DFT results

| crystal | symmetry | method | calculated smallest direct gap [eV] |
|---|---|---|---|
| W2SSeTe2 | P3m1 | DFT-LDA | 1.062 |